We ran M11 on Cs2HfBr5I (space group #107) and found that its computed band gap is 8.72 eV.
When CrPtNi6 (space group #123) is calculated with optPBE-vdW (remark: doubtful: it includes the strain energy of another functional's geometry), the ΔHf is -0.01 eV atom⁻¹.
When UNiP2 (space group #129) (+0.5% biaxial strain in the (001) plane) is calculated with PBEsol+SOC, the electronic DOS in a window of about ±0.2 eV centered on the Fermi energy is 1.343 states/eV per atom, the maximum spin magnetic moment on a single atom is 0.872 Bohr magnetons and the magnitude of the largest atomic orbital magnetic moment is 1.165 Bohr magnetons.
When Sc4PAsBi2 (space group Imma) (C2/m order with 62% unlike pairs) is calculated with MS0 (remark: doubtful: it includes the strain energy of another functional's geometry), the ΔHf is -1.09 eV atom⁻¹.
We ran PET-OMat-S (machine-learned potential) on La12CoAuIn4 (space group #189) (remark: without LO-TO splitting) and found that its top zone-centre optical mode is 134 1/cm.
When DyPtPb (space group #216) is calculated with PBEsol+U (remark: not the ground state; doubtful: the cells may be in different spin or electronic states, so their differences needn't come from the stated change), the electronic DOS in a window of about ±0.2 eV centered on the Fermi energy is 2.864 states/eV per atom, the average band velocity magnitude at EF is 1.300 10⁵ m/s, the spin polarization near the Fermi level is -61.98 % and the maximum spin magnetic moment on a single atom is 4.481 Bohr magnetons.
When Ti2Ir3Ru3 (space group P-3m1) is calculated with DFT-HSE06, the electronic DOS in a window of about ±0.4 eV centered on the Fermi energy is 0.615 states/eV per atom, the G_VRH is 131.4 GPa, the isotropic Young's modulus in the Voigt–Reuss–Hill (VRH) scheme is 343.0 GPa, the elastic constant C11 is 503.5 GPa, the elastic constant C12 is 217.4 GPa and the elastic constant C13 is 173.4 GPa.
We ran PET-OMat-S (machine-learned potential) on Ni2TaAl (space group P4/mmm) and found that its compression modulus is 180 GPa.
We ran DFT-r2SCAN on Ga5N4As (space group R3m) and found that its electronic DOS in a window of about ±0.2 eV centered on the Fermi energy is 0.054 states/eV per atom.
When stannite Cu2CdSiTe4 (space group I-42m) is calculated with DFT-PBEsol, the cell volume per atom is 27.4 Å³/atom.
We ran DFT (LDA) on triiron aluminide (space group #225) and found that its net magnetization is 0.81 μ_B/atom. Measurements on it find a saturation moment per atom of 1.3 μB.
We ran DFT-r2SCAN on Li2Ta2SeTe3 (space group P3m1) (at 4 GPa) and found that its elastic constant C33 is 114.0 GPa, its elastic constant C44 is 48.26 GPa, its Hill-averaged Poisson ratio is 0.241, its polycrystalline longitudinal sound velocity is 4.086 km/s, its isotropic aggregate VS is 2.386 km/s and its Debye characteristic temperature from elastic data is 288.6 K.
When ordered Tl2Se0.5S0.5 (space group #166) is calculated with DFT-PBEsol, the mass density is 8.502 g/cm3, the mean nearest-neighbour (NN) spacing is 2.945 Å, the cell parameter a is 4.234 Å, the unit-cell edge length c is 70.09 Å and the average Tl-site bond length (first coordination sphere) is 3.202 Å.
When Ga2Se2Te (space group #109) (+0.5% biaxial strain in the (100) plane) is calculated with PBEsol+D3(BJ), the computed minimum vertical band gap is 1.669 eV.
We ran r²SCAN+D3(BJ) on ruthenium tetroxide (space group #15) (+2% biaxial strain in the (001) plane) and found that its cell volume per atom is 15.0 Å³/atom.
When Pb4SSe2Te (space group #65) is calculated with LAK (remark: doubtful: it includes the strain energy of another functional's geometry), the E − E(P2/m ordering) is -13.93 meV/atom.